- InAsNi2O6 in R3: PBE (remark: doubtful: it includes the strain energy of another functional's geometry) formation energy from the elements -1.07 eV per atom